DFT results

Task: estimate the B3LYP-D4/C-PCM with no outer waters result for aqueous [Hf(NH2O)(OH)3(H2O)2] (distorted pentagonal bipyramidal, singlet, ligand bound by 1 O on N and 1 amine N; ligand, in any protonation state: hydroxylamine).
Answer: bond length from Hf to the ligand's O on N 2.085 Å, hafnium–amine nitrogen bond length 2.272 Å, shortest distance from Hf to a coordinated hydroxide oxygen 2.050 Å, longest Hf–O(hydroxide) bond length 2.072 Å, shortest Hf–O(aqua) bond length 2.350 Å and longest Hf–OH2 bond length 2.365 Å

Task: estimate the DD-r2SCAN result for N on O's site next to a vacancy of O in alpha-quartz SiO2 [P3221] (in its lowest form at each charge) (remark: not checked against measurements).
Answer: relaxation volume in charge state -1 with the Fermi level at the valence band maximum -1.5 Å3, relaxation volume of the defect with charge -1, electron chemical potential at the CBM -22.2 Å3, dE_f/dε_∥ ((001) biaxial strain, tension positive, charge state -1, E_F = E_VBM) -8 meV/%, strain derivative of the defect formation energy for uniaxial stress along [100] (tensile strain positive), charge state -1, E_F at the VBM, minimum over defect orientations -27 meV/% and strain coefficient of the formation energy (tension positive) for uniaxial loading along [100] with free lateral relaxation, most positive over orientations, charge -1, Fermi level at E_V 28 meV/%

Task: estimate the RPBE on rescaled rev-vdW-DF2 geometries result for a single P-for-W substitution in the uppermost atomic plane of W(100) (remark: the same calculation in rev-vdW-DF2 missed its lab check on pure metals; metastable, as the impurity lies lower away from the site).
Answer: substitutional incorporation energy (P source: gaseous PH3 minus 3/2 H2, W sink: crystalline W) -1.73 eV and seg. energy (ref. like site at depth 4.6 Å, negative favors this site) -3.70 eV

Task: estimate the r2SCAN+rVV10 result for the band of the antisymmetric Al-O stretch of OH bonded to three Al (mixed with the skeletal bend at OH bonded to three Al; bend of OH bonded to Al; 7 modes per cell) on surface-hydroxylated α-Al2O3(0001) with both non-bridging (5.1 nm⁻²) and bridging (5.1 nm⁻²) OH (cell area 1.4 nm²) (remark: such values missed their lab check in r2SCAN+rVV10).
Answer: lowest harmonic normal-mode frequency within the band 627 cm-1 and max. harmonic freq. in the band 651 cm-1